Calculated properties

formula  symmetry  theory  photon-energy span of the hyperbolic band [eV]  chroma C*  L*  a* value  b*  minimum plasma energy over polarizations [eV]
BaGa3Al2  I4/mmm  r2SCAN  0.06  5  82  5  -2  1.81
LiSc2Cu3P4  P3m1  r²SCAN+rVV10  0.00  2  63  -1  2  3.15
Y2AlSi2  Immm  r2SCAN  0.00  2  76  -1  2  3.11
ordered Hf0.5Ti0.5N  I41/amd  r2SCAN  0.00  37  87  2  37  6.19